compound  case  method  remark  max. C depth relative to the highest host atom (positive below, negative above) [angstrom]  closest approach d_min of the incident particle to any Si atom [angstrom]  maximum recoil energy of any Si target atom [eV]
pristine Si(100) in the p(2×2) asymmetric-dimer structure  one impact of a neutral 25 eV C atom, at normal incidence, lateral offsets 1.79 Å from Si at the top and 0.84 Å from Si 1.4 Å down from the top, surface at 0 K  r2SCAN molecular dynamics  one trajectory, not a mean  3.71  1.21  9.96